ScHf3C2S2 (P3m1), (11-20) surface, 8.4 Å film by r2SCAN => vacuum work function 3.36 eV